Simulation summary

crystal; space group; theory; result
BaPd5As3; Cmcm; r2SCAN; "shortest Pd–As distance 2.42 Å; shortest Ba–As distance 3.42 Å"
yttrium iridium platinum silicide (YIrPtSi2); P4/nmm, no. 129; r2SCAN; "Drude plasma frequency 4.15 eV; r.m.s. Fermi speed 6.34 ×10⁵ m/s; λ × ρ0 18.4 ×10⁻¹⁶ Ω m²; minimum plasma frequency 2.32 eV; largest principal plasma frequency 4.81 eV; electrical resistivity times electron mean free path (ρ·λ) for transport along the best axis 13.6 ×10⁻¹⁶ Ω m²"
ScPt2Si3; C2/m; r2SCAN; calculated energy gap including spin-orbit interaction 0.00 eV
Y3Co3Cu intermetallic; Cmcm, no. 63; r2SCAN; "distance between nearest cobalt atoms 2.30 Å; shortest Co–Cu distance 2.49 Å; shortest Y–Co distance 2.81 Å"